{"formula": "SiHCl3 on the Si-terminated tetragonal WSi2(112) surface at an initial O coverage of 12.9 atoms/nm²", "case": "1.24 nm² surface supercell", "xc": "RPBE//rev-vdW-DF2", "remark": "the same calculation in rev-vdW-DF2 missed its lab check on clean surfaces; the surface itself rearranges; may include a further rebuilding of the surface", "adsorption energy (negative if bound) [eV]": 0.26, "change in adsorption energy from the clean surface (positive if weaker) [eV]": 0.04}
{"formula": "low-density a-InGaZnO4 (ρ = 5.53 g/cm³)", "case": "Ga atom (neighbours O at 1.83, 1.90 and 1.95 Å; H at 1.54 Å; nearest metal Ga at 2.71 Å; 1.54 Å from the defect) at interstitial H (charge -1; as H on metal; nearest metals Ga at 1.5 Å, Ga at 2.7 Å, Ga at 2.8 Å, Ga at 3.2 Å and Zn at 3.3 Å)", "xc": "HSE06 ΔSCF on r²SCAN geometries", "remark": "not checked against measurements; a learned potential made the glass; usually not the lowest form at this charge; includes a lasting rearrangement of the glass; without the cell's charged background, about 0.2 eV higher per unit of positive charge", "core-level Ga 2p binding-energy shift (relative to its element's mean in the defect-free film) [eV]": 0.08}
{"formula": "amorphous InGaZnO_x (In/Ga/Zn molar ratio 3/2/1)", "case": "O atom (bonded to 2 In and 1 Zn; 3.23 Å from the defect) at an O vacancy holding one H (charge -1; as H on metal; the missing O was bonded to 1 In, 1 Ga and 1 Zn; nearest metals In at 1.7 Å, Ga at 1.8 Å, Ga at 2.7 Å, Ga at 3.1 Å and In at 3.7 Å)", "xc": "DFT (r2SCAN)", "remark": "not checked against measurements; a learned potential made the glass; metals trap two of the electrons, and in HSE06 such forms are almost never as stable as charge +1; includes a lasting rearrangement of the glass; without the cell's charged background, about 0.2 eV higher per unit of positive charge; with the core hole its sign may differ", "initial-state O 1s binding-energy shift (relative to its element's mean in the defect-free film) [eV]": -0.42, "initial-state O 1s binding-energy shift (relative to the same atom without the defect) [eV]": 0.16}
{"formula": "glassy Y2Si2O7", "case": "reaction Y-O + NH3 → Y-NH2 + H-O of one molecule with one Y-O bond, one site picked for a low TS, d(Y–O) = 2.39 Å, CN(attacked Y) = 8 O, CN(leaving O) = 1 Si + 2 Y, angles to the bond at O = 92°, 112°", "xc": "r²SCAN on r²SCAN+rVV10 geometries", "remark": "not checked against measurements; a learned potential made the glass; other bonds change too; the search is unsure in glasses with a metal", "energy of the molecule beside the bond before it reacts (relative to the free gas and the empty glass) [eV]": -0.05}